First-principles data

formula, symmetry, functional, volume-normalised absorption cross-section of a small spherical particle in water over 400–700 nm [μm²/μm³], volume-normalised absorption cross-section of a small spherical particle in water over 700–1350 nm [μm²/μm³]
tetragonal IrNb₂Ti₂, "I4/mmm, no. 139", r2SCAN, 12, 2.8
orthorhombic AgNi₂Sr₂, "Immm, no. 71", r2SCAN, 18, 6.7
Ni6RhZn, P4/mmm, r2SCAN, 13, 3.1
tetragonal Ga₄Cu₃RhSr₂, "P-4m2, no. 115", r2SCAN, 26, 4.1
cubic IrCoTiZr, "F-43m, no. 216", r2SCAN, 9.7, 6.3
orthorhombic BiSn₂Pd₈, "Immm, no. 71", r2SCAN, 21, 4.7
tetragonal Pd₂FeTi, "P4/mmm, no. 123", r2SCAN, 10, 3.2
monoclinic Ni₃Ca₂Ba₂C₅, "C2/m, no. 12", r2SCAN, 19, 7.5
tetragonal PtRhV₂H, "P4/mmm, no. 123", r2SCAN, 8.6, 3.6
hexagonal InCuMg, "P-62m, no. 189", r2SCAN, 8.6, 3.6
Y2IrPd, P4/mmm, r2SCAN, 26, 6.1
WPd4Au, Pmmm, r2SCAN, 10, 3.3